Computed values

OsAl [Pm-3m] was studied in DFT-r2SCAN, where its unscreened plasma energy of free electrons equals 8.60 eV, its lowest plasmon equals 2.46 eV, its width of clear window above plasmon equals 0.00 eV, its plasmonic quality −ε1/ε2 at 633 nm equals 4.2, its sunlight absorbed by an opaque piece equals 24 % and its daylight through a 10 nm film equals 75 %.